formula & symmetry & case & theory & remark & result \\
\hline
reaction Al(CH3)3* → Al(CH3)2* + CH3* on Al-terminated RuAl(100) precovered with 1.9 dmbd per nm² & - & 1.61 nm² cell, dmbd: 2,3-dimethylbutadiene & harmonic transition-state theory on optB88-vdW//rev-vdW-DF2 & the same calculation in rev-vdW-DF2 missed its lab check on clean surfaces' barriers & log10 of the forward rate coefficient in s⁻¹ at 200 °C 1.9; log10 of the forward rate coefficient in s⁻¹ at 300 °C 3.9; log10 of the forward rate coefficient in s⁻¹ at 400 °C 5.3; log10 of the reactive sticking coefficient at 300 °C, neglecting site blocking by the layer -5.7 \\
a-Ta2O5 between two TiN(001) contacts & - & model's 3 Ta atoms bonded to seven O in the amorphous Ta2O5 in a stack & PBEsol on r2SCAN geometries & atoms' shifts narrowly missed their lab check; one small model of the interface; the shift's zero is unsure by a few tenths of an eV & average initial-state Ta 4f chemical shift referenced to the mean peak position in amorphous Ta2O5 between 3 and 5.5 Å from the metal 0.35 eV; lower end of the range of initial-state Ta 4f XPS shifts relative to the mean line 3 to 5.5 Å away from the metal in amorphous Ta2O5 0.26 eV; highest Ta 4f binding energy shift without final-state screening, with zero at the mean line in amorphous Ta2O5 at a distance of 3 to 5.5 Å from the metal 0.45 eV \\
theta-Al2O3 & C2/m & Hf on Al's site next to Si on Al's site, charge +1, spin 1/2, on the Al site with 4 O at a mean 1.77 Å and the Al site with 6 O at a mean 1.93 Å, about Cs symmetry, nucleus: O with 1 Si at 1.63 Å and 2 Al at 1.97 Å, 3.4 Å from the atom with the most spin & r2SCAN on HSE06 geometries & this charge is never the stable one; in a test radical the isotropic part was over 25% off the all-electron value & isotropic hyperfine interaction with the oxygen-17 nucleus -29.4 MHz; anisotropic ¹⁷O hyperfine coupling constant b (A∥ = a + 2b) -2.39 MHz \\
amorphous In-Ga-Zn-O (In:Ga:Zn = 1:1:2) & - & O atom (bonded to 1 Ga and 3 Zn; 2.88 Å from the defect) at an O vacancy with one H 2.2 Å away (charge -1; as H on metal; the missing O was bonded to 2 Ga and 1 Zn; the metals nearest to the vacant site are Ga at 1.6 Å, Zn at 1.7 Å, Ga at 2.7 Å, Zn at 3.1 Å and Zn at 3.2 Å) & LAK on r2SCAN geometries & such values missed their lab check; a learned potential made the glass; metals trap two of the electrons, and in HSE06 such forms are almost never as stable as charge +1; includes a lasting rearrangement of the glass & oxygen-17 quadrupolar coupling C_Q -2.87 MHz \\
TiN & Fm-3m & free-standing 1.26 nm diameter [111] nanowire, 96 atoms per repeat, as Ti48N48 & r²SCAN & - & proportion of bulk bonds up to 2.54 Å long missing from the unrelaxed as-cut structure 17 %; proportion of under-coordinated atoms in the unrelaxed, as-cut geometry 44 % \\
monoclinic HfO2 & - & nearest-neighbor Ta_Hf–Ba_Hf pair, overall spin moment 0 μB when the defect charge is +1, 1 μB when it is 0 & DD-r2SCAN & one charge is never the lowest (negative U); such values missed their lab check & energy of the effective phonon mode at charge +1, 1D configuration coordinate for the +1/0 transition 49 meV; Franck–Condon shift dFC in charge state 0, from the geometry of charge state +1 4.15 eV; HR factor, q = 0, starting at the q = +1 geometry 120; energy of the effective phonon mode at charge 0, 1D configuration coordinate for the +1/0 transition 32 meV \\
monolayer MoSe2 with an adsorbed Ta_4 cluster & - & - & r2SCAN+rVV10 & this method missed its lab check; reactions weren't searched for, so a lower one may exist & energy of the surface-bond-breaking configuration relative to the lowest-energy intact configuration -3.75 eV \\
3C-SiC & - & Cu_Si defect, 3C polytype, charge -1, spin 1, about C3v symmetry, nucleus: Si with 4 C at 1.82 to 1.90 Å, 3.03 Å from the atom with the most spin, mean of 3 alike & HSE06 & the isotropic part lacks core polarization & ²⁹Si a_iso -5.20 MHz; axial component b of the ²⁹Si hyperfine tensor (A∥ = a + 2b) -0.72 MHz \\
rock-salt ZnS doped with 33.3 at.% Mg (cation basis) & - & fully relaxed, single Zn32Mg16S48 SQS & r2SCAN+rVV10 & not checked against measurements & lattice parameter a 5.096 Å \\
β-Si3N4 & - & nearest-neighbor H_i–V_N pair, N site, CN = 3 (Si), d_avg = 1.73 Å, M = 0 μB (q = 0), 1 μB (q = -1), metastable at q = -1 & HSE06 & one charge is never the lowest (negative U) & E(−1/0) - E_VBM 4.81 eV; E_CBM - E(−1/0) 0.96 eV \\
amorphous SiO2 slab with an areal density of 4.1 OH per nm² & - & etch step (*O)3Si(OH) + HF(g) + HF(g) → (*O)3SiF + HF(g) + H2O(g) (HF replacing OH, with a second HF as the proton's relay), Si site, starting Si-O bonds (Å): 1.59, 1.61, 1.64, 1.65, cell 1.45 nm² & transition-state theory on ωB97M-V//r2SCAN+rVV10 with a CCSD(T) cluster correction & r2SCAN+rVV10 missed its lab check on barriers; one patch of a glass that a learned potential made; one site of one small amorphous model; the surface is metastable, as it has a lower form & log10 of the first-order rate constant in s⁻¹ for reaction of the adsorbed reactant at 25 °C -11.2; log10 of the first-order rate constant in s⁻¹ for reaction of the adsorbed reactant at 250 °C -1.3; log10 of the first-order rate constant in s⁻¹ for reaction of the adsorbed reactant at 600 °C 4.0 \\
a free-standing (0001) film of 7 cation layers cut from wurtzite (P63mc) ZnO & - & 2×2 cell, with 2 × (OH⁻ added on the positive face and H⁺ added on the negative face), doped with 1 In for Zn and 1 N for O per 36 Å² cell, dopants in the outermost cation layer at the polarization's positive face & r2SCAN+rVV10 & not checked against measurements & solution energy (taking up bixbyite In2O3 and NH3 and giving off wurtzite ZnO and H2O) 1.302 eV per In \\